Calculated properties

Y3Pd2Ge3 (Cmcm); r2SCAN meta-GGA; intensity reflection coefficient at 450 nm: 44 %; intensity reflection coefficient at 550 nm: 44 %; intensity reflection coefficient at 633 nm: 48 %; intensity reflection coefficient at 650 nm: 48 %
I5K2U (No. 62); r²SCAN+U; distance between the nearest uranium and iodine atoms: 3.20 Å; distance between the nearest potassium and iodine atoms: 3.60 Å
F6MnSr (No. 148); r²SCAN+U; elastic constant C11: 30.8 GPa; elastic constant C12: 2.2 GPa; elastic constant C13: 11.6 GPa; elastic constant C33: 42.6 GPa; elastic constant C44: 23.9 GPa; elastic constant C14: -9.4 GPa
NaTlRuF6 (P312); r²SCAN shifted to the HSE06 gap; long-wavelength refractive index: 1.60; ε_inf: 2.57; index of refraction n for 589 nm light: 1.65; long-wavelength birefringence: 0.016; birefringence at 589 nm: 0.028; E_onset (direct absorption, α = 1/μm): 2.42 eV
Co2In4MgZr4 (No. 10); r2SCAN meta-GGA; shortest Co–Co distance: 2.58 Å; distance between the nearest zirconium and cobalt atoms: 2.58 Å; distance between the nearest cobalt and indium atoms: 2.80 Å; distance between the nearest magnesium and indium atoms: 2.87 Å
BaFe4O7Yb (No. 4); r²SCAN+U; effective valence band density of states (300 K): 7.5e+20 per cm³; separation of the two highest valence bands in the VBM spin channel: 0.00 eV; energy separation between the spin-up and spin-down valence-band maxima: 0.25 eV
NiRhSr (No. 74); r2SCAN meta-GGA; magnitude of CQ(Ni): 2.34 MHz; highest zero-field quadrupole resonance frequency of the Ni nuclei: 1.32 MHz; electric field gradient (EFG) Vzz at rhodium nuclei: -6.73 ×10²¹ V/m²; quadrupole asymmetry parameter for rhodium: 0.08
AlCu2Fe (No. 123); r2SCAN meta-GGA; shortest Cu–Cu distance: 2.56 Å; distance between the nearest iron and aluminum atoms: 2.56 Å
Co2CuNi3 (No. 123); r2SCAN meta-GGA; saturation magnetic polarisation Js: 1.02 T; degree of spin polarisation at the Fermi energy: -60 %
Ba2H6O6Pb (No. 148); r²SCAN+rVV10 shifted to the HSE06 gap; long-wavelength refractive index: 1.87; ε_inf: 3.49; index of refraction n for 589 nm light: 1.91; long-wavelength birefringence: 0.004; birefringence at 589 nm: 0.003; Abbe no.: 27
LaNa3S3 (No. 148); r²SCAN+rVV10; valence-band hole effective mass within the ab plane: 5.3 mₑ; m*h,∥c: 0.84 mₑ
As2CuO8Sr2 (No. 12); r²SCAN+U; copper 3d occupation number per atom: 9.2; VBM-referenced center of mass of the occupied Cu 3d partial DOS: -3.25 eV; arsenic 4s occupation number per atom: 0.5; VBM-referenced center of mass of the occupied As 4s partial DOS: -8.14 eV; arsenic 4p occupation number per atom: 1.2; VBM-referenced center of mass of the occupied As 4p partial DOS: -4.46 eV